1. BaSm$_{2}$S$_{4}$ (No. 62): r2SCAN+rVV10 (remark: without LO-TO splitting) top zone-centre optical mode 325 cm-1
2. Cu2FeF9 (P-3m1): r2SCAN+U (remark: without LO-TO splitting) top zone-centre optical mode 620 cm-1
3. barium nickel tantalate (No. 164): r2SCAN+U (remark: without LO-TO splitting) top zone-centre optical mode 813 cm-1
4. InGaIrO6 (P-31c): r2SCAN (remark: without LO-TO splitting) top zone-centre optical mode 736 cm-1
5. Na$_{2}$MgSi$_{5}$O$_{12}$ pyroxene: r2SCAN (remark: without LO-TO splitting) top zone-centre optical mode 1162 cm-1
6. Na$_{2}$Ba$_{6}$Nb$_{2}$O$_{9}$(PO$_{4}$)$_{2}$ (No. 164): r2SCAN (remark: has imaginary modes; without LO-TO splitting) top zone-centre optical mode 1102 cm-1
7. Ba$_{2}$ScIrO$_{6}$ (No. 225): r2SCAN (remark: without LO-TO splitting) top zone-centre optical mode 762 cm-1
8. La$_{3}$PdO$_{6}$ (No. 148): r2SCAN (remark: without LO-TO splitting) top zone-centre optical mode 544 cm-1
9. YBiO$_{3}$ (No. 15): r2SCAN (remark: without LO-TO splitting) top zone-centre optical mode 622 cm-1
10. InV3O8 (P1): r2SCAN+U (remark: without LO-TO splitting) top zone-centre optical mode 952 cm-1
11. Tl$_{6}$ICl$_{5}$ (No. 12): r2SCAN+rVV10 (remark: has imaginary modes; without LO-TO splitting) top zone-centre optical mode 149 cm-1
12. SrGeS$_{2}$ (No. 26): r2SCAN (remark: without LO-TO splitting) top zone-centre optical mode 378 cm-1
13. Y$_{4}$C$_{7}$ (No. 14): r2SCAN (remark: without LO-TO splitting) top zone-centre optical mode 1798 cm-1
14. Ca$_{4}$RhO$_{6}$ (No. 167): PBEsol+U (remark: without LO-TO splitting) top zone-centre optical mode 609 cm-1
15. K2C3O3N3H (Cmcm): r2SCAN (remark: without LO-TO splitting) top zone-centre optical mode 3356 cm-1
16. beta-diniobium carbide: r2SCAN (remark: without LO-TO splitting) top zone-centre optical mode 640 cm-1